Simulation summary

r2SCAN gives an O atom (bonded to 1 In, 1 Ga and 2 Zn; 3.34 Å from the defect) at interstitial H (charge +1; as a hydroxyl; nearest metals In at 2.6 Å, In at 2.6 Å, Ga at 2.8 Å, Zn at 3.1 Å and In at 3.1 Å) in low-density non-crystalline InGaZnO4 (mass density 5.53 g/cm³) (remark: such values missed their lab check; a learned potential made the glass; includes a lasting rearrangement of the glass) a quadrupole coupling C_Q of ¹⁷O of 1.38 MHz and a field-gradient asymmetry η of 0.74.